Calculated properties

Tungsten at a substitutional site in cubic diamond (C) (charge state -1, 1 unpaired electron, free-carrier scattering neglected, defect concentration 1 × 10²⁰ cm⁻³, T = 300 K, RTA) was studied in PBEsol (partly with r2SCAN force constants) + T-matrix and Boltzmann transport (remark: the same calculation in r2SCAN missed its lab check on dopants that give free carriers; leaves out scattering by the defect's spin or reorientation; rough, as its electronic state depends on the k-points; rough, as its distortion may be an artifact of one k-point; the force constants are rough; sensitive to a small gap between the defect's levels), where its phonon frequency at 50% cumulative lattice thermal conductivity equals 14 THz and its cutoff phonon mean free path for 50% accumulation of κ_lat equals 88 nm. Within r2SCAN+rVV10, 3MS on a bare Ta(110) slab (coverage 0.81 per nm², reacted: split into SiC3H9 (on Ta) and H (on Ta), 1 Si-H bond opened) (remark: this method missed its lab check; other products may be lower) is found to have an energy of reactive adsorption from the gas phase, negative for exothermic adsorption of -2.54 eV. Within PW6B95-D3(BJ)//ωB97X-D3(BJ), the reactant complex of the gas-phase protolysis RhClF2 + HF → RhF3 + HCl (triplet) (remark: not checked against measurements) is found to have a ΔH(298 K) relative to separated reactants of -48.3 kJ/mol. Sn-doped Σ9 (114)[11̄0] symmetric tilt grain boundary of fcc Ir (solute coverage of one atom per 1.25 nm²) was studied in r2SCAN (remark: not checked against measurements; the parted cell's thin grains changed as it relaxed), where its free-surface segregation energy, ΔE_seg^FS, relative to substitutional solute in bulk Ir, for the lowest-energy site on either fracture surface (negative = segregation favored) equals -2.99 eV. Within r2SCAN, an O atom (bonded to 2 In and 2 Zn; 2.97 Å from the defect) at an O vacancy holding one H (charge -1; as H on metal; the missing O was bonded to 3 In; nearest metals In at 1.7 Å, In at 2.0 Å, In at 2.3 Å, In at 2.9 Å and Zn at 3.4 Å) in amorphous indium zinc oxide with an atomic In:Zn ratio of 5:1 (remark: not checked against measurements; a learned potential made the glass; the structure isn't a minimum in HSE06; it may ionize in a larger cell; metals trap two of the electrons, and in HSE06 such forms are almost never as stable as charge +1; without the cell's charged background, about 0.2 eV higher per unit of positive charge; with the core hole its sign may differ) is found to have an initial-state O 1s core-level binding energy shift relative to the O average in the defect-free film of 0.24 eV and a defect-induced initial-state shift in the O 1s binding energy of the same atom of 0.14 eV. the gas-phase ligand exchange Ni(Me-amd)2 + AlH3 → NiH(Me-amd) + AlH2(Me-amd) (Me-amd: N,N'-dimethylacetamidinate) was studied in PW6B95-D3(BJ)//ωB97X-D3(BJ) (remark: not checked against measurements), where its enthalpy of the transition state at 298 K relative to the separated reactants for step 2 of 2 on the triplet pathway equals -158.8 kJ/mol. Carbon substituting for oxygen neighboring yttrium substituting for aluminum in corundum (Al₂O₃) (charge -1, spin 1/2, about C1 symmetry, nucleus: Al with 5 O at 1.85 to 2.04 Å and 1 C at 1.91 Å, 1.91 Å from the atom with the most spin) was studied in HSE06 (remark: the isotropic part lacks core polarization), where its ²⁷Al isotropic hyperfine coupling constant equals -37.8 MHz and its axial part b of the aluminum-27 hyperfine interaction (A∥ = A_iso + 2b) equals 2.59 MHz. gaseous Mg(EtCp)(OH) (name: (ethylcyclopentadienyl)(hydroxo)magnesium) was studied in G0W0@ωB97X-D3(BJ)//ωB97X-D3(BJ) (remark: not checked against measurements), where its BE of occupied level 8 (levels counted from the highest, degeneracies grouped) equals 13.8 eV, its BE of occupied level 9 (levels counted from the highest, degeneracies grouped) equals 14.9 eV, its BE of occupied level 10 (levels counted from the highest, degeneracies grouped) equals 15.3 eV, its BE of occupied level 11 (levels counted from the highest, degeneracies grouped) equals 15.5 eV, its BE of occupied level 12 (levels counted from the highest, degeneracies grouped) equals 16.8 eV and its BE of occupied level 13 (levels counted from the highest, degeneracies grouped) equals 17.7 eV.